First-principles data

DFT-r2SCAN predicts that Ca5P8 (space group C2/m, No. 12) (at 300 K) has a cubic forces at classical thermal displacements percent of harmonic of 18, a four phonon percent of heat carrying phonons scattering of 9 and a tunnelling percent of conductivity of 5.
DFT-r2SCAN gives alpha-Hf2O(PO4)2 (at 600 K) a cubic forces at classical thermal displacements percent of harmonic of 18, a four phonon percent of heat carrying phonons scattering of 25 and a tunnelling percent of conductivity of 17.
r2SCAN+U predicts that LaCoTeO6 (space group P312) (at 600 K) has a cubic forces at classical thermal displacements percent of harmonic of 19, a four phonon percent of heat carrying phonons scattering of 9 and a tunnelling percent of conductivity of 7.
DFT-r2SCAN predicts that ordered Ga0.5Al0.5P (space group P-4m2, No. 115) (at 600 K) has a cubic forces at classical thermal displacements percent of harmonic of 21, a four phonon percent of heat carrying phonons scattering of 12 and a tunnelling percent of conductivity of 0.00.
r2SCAN+rVV10 gives SrYScTe4 (space group P2/m, No. 10) (at 600 K) a cubic forces at classical thermal displacements percent of harmonic of 27, a four phonon percent of heat carrying phonons scattering of 11 and a tunnelling percent of conductivity of 10.
DFT-r2SCAN gives SrMgH4 (space group Cmc21, No. 36) (at 300 K) a cubic forces at classical thermal displacements percent of harmonic of 20, a four phonon percent of heat carrying phonons scattering of 17 and a tunnelling percent of conductivity of 8.
r2SCAN+U gives CaMnGe2O6 (space group C2/c, No. 15) (at 600 K) a cubic forces at classical thermal displacements percent of harmonic of 23, a four phonon percent of heat carrying phonons scattering of 17 and a tunnelling percent of conductivity of 28.
r2SCAN+rVV10 predicts that Ba6Zn6ZrS14 (space group I4/mcm, No. 140) (at 600 K) has a cubic forces at classical thermal displacements percent of harmonic of 28, a four phonon percent of heat carrying phonons scattering of 15 and a tunnelling percent of conductivity of 41.
r2SCAN+rVV10 gives BaP3 (space group C2/m, No. 12) (at 300 K) a cubic forces at classical thermal displacements percent of harmonic of 18, a four phonon percent of heat carrying phonons scattering of 5 and a tunnelling percent of conductivity of 2.
r2SCAN+rVV10 predicts that Ba2SrB2S6 (space group C2/m, No. 12) (at 300 K) has a cubic forces at classical thermal displacements percent of harmonic of 18, a four phonon percent of heat carrying phonons scattering of 15 and a tunnelling percent of conductivity of 16.
DFT-r2SCAN gives GaAl3N4 (space group Pmn21) (at 300 K) a cubic forces at classical thermal displacements percent of harmonic of 12, a four phonon percent of heat carrying phonons scattering of 2 and a tunnelling percent of conductivity of 0.00.
DFT-r2SCAN gives LaLuO3 (space group Pnma) (at 300 K) a cubic forces at classical thermal displacements percent of harmonic of 15, a four phonon percent of heat carrying phonons scattering of 19 and a tunnelling percent of conductivity of 16.
DFT-r2SCAN gives CuInW2O8 (space group C2/c, No. 15) (at 600 K) a cubic forces at classical thermal displacements percent of harmonic of 21, a four phonon percent of heat carrying phonons scattering of 20 and a tunnelling percent of conductivity of 31.
DFT-r2SCAN gives tetragonal Cu2CdGeSe4 (at 300 K) a cubic forces at classical thermal displacements percent of harmonic of 22, a four phonon percent of heat carrying phonons scattering of 19 and a tunnelling percent of conductivity of 3.
DFT-r2SCAN gives AgZnScF6 (space group P-31c, No. 163) (at 300 K) a cubic forces at classical thermal displacements percent of harmonic of 23, a four phonon percent of heat carrying phonons scattering of 19 and a tunnelling percent of conductivity of 29.
DFT-r2SCAN gives Fe13Ge3 (space group Pm-3m) (at 300 K) a cubic forces at classical thermal displacements percent of harmonic of 15 and a four phonon percent of heat carrying phonons scattering of 4.
DFT-r2SCAN gives Li2S (space group Pnma) (at 300 K) a cubic forces at classical thermal displacements percent of harmonic of 22, a four phonon percent of heat carrying phonons scattering of 27 and a tunnelling percent of conductivity of 28.
DFT-r2SCAN predicts that WO3 (space group P212121) (at 600 K) has a cubic forces at classical thermal displacements percent of harmonic of 18, a four phonon percent of heat carrying phonons scattering of 11 and a tunnelling percent of conductivity of 18.
r2SCAN+U gives delafossite CuCoO2 (space group R-3m, No. 166) (at 600 K) a cubic forces at classical thermal displacements percent of harmonic of 18, a four phonon percent of heat carrying phonons scattering of 17 and a tunnelling percent of conductivity of 0.00.
r2SCAN+rVV10 predicts that Ba2GeAs2 (space group P21/c, No. 14) (at 300 K) has a cubic forces at classical thermal displacements percent of harmonic of 20, a four phonon percent of heat carrying phonons scattering of 5 and a tunnelling percent of conductivity of 7.
DFT-r2SCAN gives BaNb2O6 (space group Pbam, No. 55) (at 300 K) a cubic forces at classical thermal displacements percent of harmonic of 14, a four phonon percent of heat carrying phonons scattering of 8 and a tunnelling percent of conductivity of 17.
DFT-r2SCAN gives Gd11Y5O24 (space group C2) (at 600 K) a cubic forces at classical thermal displacements percent of harmonic of 21, a four phonon percent of heat carrying phonons scattering of 5 and a tunnelling percent of conductivity of 15.
r2SCAN+U predicts that SrNi(SO4)2 (space group R-3, No. 148) (at 300 K) has a cubic forces at classical thermal displacements percent of harmonic of 12, a four phonon percent of heat carrying phonons scattering of 14 and a tunnelling percent of conductivity of 12.
r2SCAN+U predicts that CaV4O9 (space group P4/n, No. 85) (at 600 K) has a cubic forces at classical thermal displacements percent of harmonic of 22, a four phonon percent of heat carrying phonons scattering of 11 and a tunnelling percent of conductivity of 15.
r2SCAN+rVV10 gives Na6CaI8 (space group Fm-3m, No. 225) (at 300 K) a cubic forces at classical thermal displacements percent of harmonic of 30, a four phonon percent of heat carrying phonons scattering of 18 and a tunnelling percent of conductivity of 14.
DFT-r2SCAN gives La3ONS2 (space group C2/m, No. 12) (at 600 K) a cubic forces at classical thermal displacements percent of harmonic of 21, a four phonon percent of heat carrying phonons scattering of 11 and a tunnelling percent of conductivity of 11.
r2SCAN+rVV10 gives KPrSiS4 (space group P21, No. 4) (at 300 K) a cubic forces at classical thermal displacements percent of harmonic of 18, a four phonon percent of heat carrying phonons scattering of 8 and a tunnelling percent of conductivity of 13.
DFT-r2SCAN predicts that Al2TeS4 (space group I4/m) (at 300 K) has a cubic forces at classical thermal displacements percent of harmonic of 16, a four phonon percent of heat carrying phonons scattering of 8 and a tunnelling percent of conductivity of 2.
r2SCAN+rVV10 predicts that RhSF (space group P3m1, No. 156) (at 300 K) has a cubic forces at classical thermal displacements percent of harmonic of 15, a four phonon percent of heat carrying phonons scattering of 5 and a tunnelling percent of conductivity of 0.00.
r2SCAN+U predicts that VSb2O5 (space group Pnma, No. 62) (at 600 K) has a cubic forces at classical thermal displacements percent of harmonic of 22, a four phonon percent of heat carrying phonons scattering of 24 and a tunnelling percent of conductivity of 28.
r2SCAN+rVV10 predicts that Sr3As4 (space group Fdd2) (at 300 K) has a cubic forces at classical thermal displacements percent of harmonic of 21, a four phonon percent of heat carrying phonons scattering of 4 and a tunnelling percent of conductivity of 9.
DFT-r2SCAN gives LiTaTeO6 (space group R3) (at 300 K) a cubic forces at classical thermal displacements percent of harmonic of 14, a four phonon percent of heat carrying phonons scattering of 6 and a tunnelling percent of conductivity of 2.